First-principles data

compound & space group & lab value & theory & net moment [μB/atom] \\
\hline
monoclinic S4 V3 & C2/m & - & DFT-PBE & 0.00 \\
Cu3MoO6 & P-1 & - & DFT (r2SCAN) & 0.00 \\
rhombohedral Mn2 O3 & R3 & - & r2SCAN+U & 1.10 \\
monoclinic I2 La1 & P2$_1$/m & - & r2SCAN+rVV10 & 0.00 \\
rhombohedral F1 Lu1 O1 & R$\bar{3}$m & - & DFT (r2SCAN) & 0.00 \\
orthorhombic Ca1 Cd3 O4 & Cmmm & - & DFT (r2SCAN) & 0.00 \\
Cs2PdBiAs & P21/m & - & DFT (r2SCAN) & 0.00 \\
LiAlSiC2 & P3m1 & - & DFT (r2SCAN) & 0.00 \\
hexagonal Al1 Ce1 Cu1 & P$\bar{6}$2m & - & DFT-PBE & 0.22 \\
Cs5AuSn4 & Cc & - & DFT (r2SCAN) & 0.00 \\
cubic Cu2 Mn1 Zn1 & Fm$\bar{3}$m & - & DFT (r2SCAN) & 0.99 \\
orthorhombic F3 H4 N1 O1 Ti1 & Pma2 & - & r2SCAN+rVV10 & 0.00 \\
MnCrS2Cl & Pnma & - & r2SCAN+rVV10 & 0.00 \\
tetragonal Al1 Fe6 Si1 & P4/mmm & Fe3Al0.5Si0.5 (alloy, Fm-3m): saturation moment per atom 1.18 μB (spontaneous magnetisation at 300 K, vibrating sample magnetometer) & DFT (r2SCAN) & 1.80 \\
triclinic Co6 Gd1 Lu2 & P$\bar{1}$ & - & DFT (r2SCAN) & 0.01 \\
triclinic F8 Ir1 Pt1 & P$\bar{1}$ & - & DFT (r2SCAN) & 0.00 \\